First-principles data

Q: What does r2SCAN shifted to the HSE06 gap+SOC give for C$_{4}$H$_{4}$Br$_{4}$O$_{4}$Pb$_{3}$ (space group Pbcn, orthorhombic)?
A: The n(0) is 2.16, the optical dielectric constant is 4.65, the n at 589 nm is 2.27, the optical anisotropy Δn in the long-wavelength limit is 0.017, the optical birefringence at 589 nm is 0.031 and the Abbe number V$_{d}$ is 13.

Task: estimate the r²SCAN result for MnCuAu4 (space group C2/m).
Answer: V/N 16.2 Å³ per atom

Q: What does r²SCAN give for C$_{2}$TaZr (space group P4/mmm, tetragonal)?
A: The per-atom electron population of the occupied Zr(4d) states is 2.8, the per-atom electron population of the occupied Ta(5d) states is 3.6, the per-atom electron population of the occupied C(2p) states is 3.3 and the mean energy of the filled carbon 2p states measured from the Fermi level is -3.99 eV.

Task: estimate the r²SCAN result for Hg$_{2}$O$_{6}$PbU (space group R$\bar{3}$, rhombohedral).
Answer: shortest U–O distance 2.10 Å, shortest Hg–O distance 2.19 Å and shortest Pb–O distance 2.50 Å

Task: estimate the r²SCAN result for AsTi$_{3}$ (space group P4$_{2}$/n, tetragonal).
Answer: average net Bader charge per Ti atom 0.69 e and average net Bader charge per As atom -2.08 e

Task: estimate the HSE06 result for Ti2O3F (space group Pnnm).
Answer: calculated E$_{gap}$ 1.10 eV

Q: What does r²SCAN give for Y2Sc6Zr (space group P6/mmm)?
A: The average net Bader charge per Y atom is 0.52 e, the average net Bader charge per Sc atom is 0.17 e and the average net Bader charge per Zr atom is -2.05 e.

Q: What does HSE06 give for O$_{3}$PSTl$_{3}$ (space group P6$_{3}$, hexagonal)?
A: The calculated E$_{gap}$ is 3.10 eV.

Q: What does r2SCAN+rVV10 give for Ba$_{3}$OSb$_{2}$ (space group Pbam, orthorhombic)?
A: The conduction-band density-of-states effective mass is 1.9 m_e, the CB effective density of states at room temperature is 6.8e+19 cm^-3, the energy separation to the next conduction band is 0.00 eV, the hole effective mass is 0.87 m_e, the hole DOS mass m$_{dh}$ is 1.3 m_e and the valence band effective density of states N$_{v}$ at room temperature is 3.9e+19 cm^-3.

Task: estimate the r²SCAN result for Hf5ZnBi3 (space group P63/mcm).
Answer: V/N 21.5 Å³ per atom

Task: estimate the r²SCAN result for ordered Hf$_{0.5}$Ti$_{0.5}$N (space group R$\bar{3}$m, rhombohedral) (remark: metallic, and in good metals electrons carry most of the heat).
Answer: Wiedemann–Franz electronic thermal conductivity at room temperature 33 W/(m K), Pugh ratio (K/G) 1.54, v$_{l}$ 7.17 km/s, shear sound velocity 4.23 km/s, average acoustic velocity 4.69 km/s, Debye temp. 635 K and κ$_{ph}$,min 1.8 W/(m K)

Q: What does r²SCAN give for CuInS$_{3}$Ti (space group Cmcm, orthorhombic)?
A: The shortest Cu–S distance is 2.24 Å, the shortest Ti–S distance is 2.48 Å and the shortest In–S distance is 3.00 Å.